compound & space group & theory & remark & result \\
\hline
RbMn4AsSe3 & Amm2 & DFT (r2SCAN) & - & energy of formation -0.92 eV per atom \\
CrO(SO$_4$) & P$\bar{1}$ & r2SCAN+U & the magnetic order is undecided & largest atomic moment 2.12 μB; magnetisation 0.29 T; lead of parallel spins over the best other order 0.0 meV per magnetic atom \\
Sr$_3$TiTcO$_7$ & I4mm & r2SCAN linear response, Monte Carlo & - & Néel temperature by linear response 524 K \\
Cs$_2$HgSnPo$_4$ & P4/nbm & r2SCAN+rVV10 & - & net moment 0.00 μB per atom \\
Pd$_3$SeS$_3$Cl$_2$ & Cm & r2SCAN+rVV10 & - & density 5.08 g/cm³; cohesive energy 3.55 eV/atom \\
Ti$_3$Pt & Pm$\bar{3}$m & DFT (r2SCAN) & - & energy of formation -0.53 eV per atom \\
BaPb$_2$F$_6$ & P$\bar{6}$2m & PBE0 & - & calculated band gap 5.23 eV \\
LiCu$_3$O$_4$ & C2/m & r2SCAN+rVV10 & - & bulk modulus 114 GPa \\